the gas-phase dissociation HfCl2(OEt) → HfCl2 + OEt was studied in r²SCAN-D4//ωB97X-D3(BJ) (remark: not checked against measurements; a structure keeps a stray imaginary mode), where its dissociation energy at 0 K equals 5.30 eV.